ScInO3 (R-3) / PBEsol0 / computed E$_{gap}$: 5.5 eV